Calculations on RuO adsorbed on CsCl-type RuSi(110) with Ru/Si termination with rev-vdW-DF2 yield a d_min(Ru–Si), adsorbate Ru to surface Si of 2.35 angstrom, a shortest bond between an Ru atom of the adsorbate and an Ru atom of the surface of 2.47 angstrom and an intra-adsorbate Ru–O bond length of 1.69 angstrom.